Computed values

BST50 (space group P4mm) by GW (G0W0@PBE) → calculated band gap 3.28 eV [expt.: Ba0.5Sr0.5TiO3 (alloy, Pm-3m): optical gap 3.96 eV (film)]